Simulation summary

Calculations on the decomposition of *Al(CH$_3$)$_3$ to *Al(CH$_3$)$_2$ and *CH$_3$ over Al-terminated θ-CuAl$_2$(001) already covered by 8.2 Cl adatoms per nm² (in-plane cell area 1.46 nm²) with harmonic transition-state theory on rev-vdW-DF2 (remark: this method missed its lab check on clean surfaces' barriers; the surface itself rearranges; the layer rearranges into a higher form than its reference, and a lower one may exist; any barrier to entering the layer is left out; may be too fast, as any rise to the separated fragments isn't counted) yield a log10 of the unblocked reaction probability per gas-surface encounter at 300 °C (no blocking by the layer) of -5.9. With transition-state theory on optB88-vdW//r²SCAN+rVV10, we obtain for the reaction HfCl4 → HfCl3* + Cl* at a full inhibitor layer of acetic acid (bound by AcOH → C2H3O2* + ½ H2; 7.6 per nm²) on bare Ru(0001) (1.57 nm² cell, gas at 10 Pa) (remark: not checked against measurements; the inhibitors move aside, over an unknown barrier; with estimated vibrations) a log k (base 10, k in s⁻¹) for the surface reaction from the adsorbed state at 250 °C of -6.5. Calculations on dissociative ionization of gas-phase ZrO(OH) by electron impact to give Zr(OH)⁺ + O + 2e⁻ with ωB97M-V//ωB97X-D3(BJ) (remark: not checked against measurements) yield a reaction threshold energy from thermochemistry at 0 K of 13.73 eV. With r²SCAN+rVV10, we obtain for tetragonal-phase Hf$_{0.5}$Zr$_{0.5}$O$_2$ with space group P42/nmc (film constrained in plane to the (101) net of the polar phase, biaxially strained by +3%, own lowest-energy orientation, alloy modeled by one Hf$_{16}$Zr$_{16}$O$_{64}$ SQS) (remark: this method missed its lab check; the tetragonal cell is distorted, and is tetragonal only on average) an ε$_r$^S (static, mean) of 27.4, a static ε^S$_{33}$ in the film frame, fourfold axis at ~45° to the film normal of 24.3, a smallest principal component of the clamped static dielectric tensor of 18.9, an intermediate principal static κ at fixed strain of 30.7 and a maximum principal value of the clamped static dielectric tensor (constant strain) of 32.6.